The Cu interstitial in Mg$_{3}$HgS$_{4}$ (magnesium mercury sulfide) (No. 215) was studied in r²SCAN, against HSE06's band edges, where its donor ionization energy equals 0.08 eV, its acceptor ionization energy equals 2.89 eV and its energy separation between the deepest defect level and the nearest band edge equals 0.22 eV.
The Na interstitial in InS (indium monosulfide) (No. 139) was studied in a hydrogen-like model (on r²SCAN's band mass) (remark: a hydrogen-like estimate), where its donor ionization energy equals 0.00 eV and its energy separation between the deepest defect level and the nearest band edge equals 0.00 eV.
Within r²SCAN, against HSE06's band edges, a Ni dopant on a Si site in 6H-silicon carbide (No. 186) is found to have a donor ionization energy of 2.06 eV, an acceptor ionization energy of 1.32 eV and an energy separation between the deepest defect level and the nearest band edge of 1.32 eV.
The H interstitial in SrPt$_{4}$As$_{6}$ (strontium platinum arsenide) (No. 15) was studied in r²SCAN, against HSE06's band edges, where its donor ionization energy equals 0.05 eV, its energy separation between the deepest defect level and the nearest band edge equals 0.05 eV and its formation energy of interstitial H⁺ with the Fermi level at the valence band maximum equals 1.13 eV.
A Se antisite on the Cl site in C$_{6}$H$_{4}$B$_{2}$N$_{2}$SeCl$_{6}$ (No. 15) was studied in r²SCAN+rVV10, against HSE06's band edges, where its donor ionization energy equals 1.71 eV, its acceptor ionization energy equals 1.98 eV and its energy separation between the deepest defect level and the nearest band edge equals 0.90 eV.
Within r²SCAN, against HSE06's band edges, a Fe dopant on a Ga site in monoclinic gallium(III) oxide is found to have a donor ionization energy of 2.82 eV, an acceptor ionization energy of 3.99 eV and an energy separation between the deepest defect level and the nearest band edge of 1.36 eV.
The Se interstitial in Cd$_{2}$GeSiP$_{4}$ (No. 82) was studied in r²SCAN, against HSE06's band edges, where its donor ionization energy equals 1.49 eV, its acceptor ionization energy equals 1.92 eV and its energy separation between the deepest defect level and the nearest band edge equals 0.59 eV.
A Cu dopant on a Ga site in GaTaO$_{4}$ (gallium tantalate) (No. 30) was studied in r²SCAN, against HSE06's band edges, where its donor ionization energy equals 4.43 eV, its acceptor ionization energy equals 2.06 eV and its energy separation between the deepest defect level and the nearest band edge equals 2.06 eV.
A Ni dopant on a Sb site in Sb$_{8}$Se$_{9}$S$_{3}$ (No. 2) was studied in r²SCAN+rVV10, against HSE06's band edges, where its donor ionization energy equals 1.39 eV, its acceptor ionization energy equals 0.39 eV, its energy separation between the deepest defect level and the nearest band edge equals 0.39 eV, its peak emission energy E$_{em}$ of the defect equals 0.67 eV and its classical energy barrier to non-radiative capture at the defect equals 0.27 eV.
The Na interstitial in calcium metagermanate perovskite (No. 62) was studied in a hydrogen-like model (on r²SCAN's band mass) (remark: a hydrogen-like estimate), where its donor ionization energy equals 0.02 eV and its energy separation between the deepest defect level and the nearest band edge equals 0.02 eV.
Within r²SCAN, against HSE06's band edges, the Ag interstitial in Ca$_{2}$ZrO$_{4}$ (calcium zirconium oxide) (No. 55) is found to have a donor ionization energy of 1.01 eV, an acceptor ionization energy of 4.46 eV and an energy separation between the deepest defect level and the nearest band edge of 1.18 eV.
Within r²SCAN, against HSE06's band edges, a Nb dopant on a Cu site in Cu$_{2}$GeTeS$_{2}$ (No. 44) is found to have a donor ionization energy of 0.58 eV, an energy separation between the deepest defect level and the nearest band edge of 0.42 eV, a peak emission energy E$_{em}$ of the defect of 0.41 eV and a classical energy barrier to non-radiative capture at the defect of 0.30 eV.